Calculated properties

Formula & Symmetry & System & Theory & Remark & Result & measured \\
\hline
ordered MnSe$_{0.5}$Te$_{0.5}$ & #59 & at the lattice parameters of Cd$_{2}$SeTe & rSCAN & - & total magnetic moment per atom 2.50 μB per atom & - \\
LiBSe2 & I-42d & - & r²SCAN & - & electron band mass 0.40 mₑ & - \\
SrCoZnGa$_{2}$ & #123 & - & revTPSS & - & atomic volume 19.0 A^3/atom & - \\
Zr$_{2}$ReTe$_{6}$ & #12 & - & rev-vdW-DF2 & - & D$_{calc}$ 7.525 g/cc; mean nearest-neighbor separation 2.811 Å; unit cell dimension a 14.90 Å; cell length b 3.830 Å; unit-cell edge length c 9.417 Å; lattice angle β of the conventional cell 111.4 ° & - \\
Ba3SrNi4O8 & Imm2 & +0.5% uniaxial strain along [001] & r²SCAN & doubtful & hole effective mass m$_{h}$* harmonically averaged over directions 1.303 mₑ & - \\
K2UF6 & P-62m & - & SevenNet-0 (machine-learned potential) & - & E$_{f}$ -3.31 eV atom⁻¹ & - \\
ordered Al$_{0.5}$Ga$_{0.5}$Br$_{3}$ & #225 & - & GGA-PBEsol & - & mean density of states in a window of roughly ±0.2 eV centred on E$_{F}$ 0.468 states/eV per atom & - \\
CoNi$_{3}$ & #139 & at the lattice parameters of PtNi$_{3}$ & optB88-vdW & - & mean density of states in a window of roughly ±0.2 eV centred on E$_{F}$ 1.598 states/eV per atom; spin polarization around the Fermi energy -79.51 %; highest spin magnetic moment among all atomic sites 1.776 μB & unstrained CoNi3 (Fm-3m): ordered moment = 1.9 μB (for Co, neutron diffraction) \\